Computed values

Task: estimate the PBEsol result for Ag2ClF2 in Fddd.
Answer: formation energy per atom -0.8 eV per atom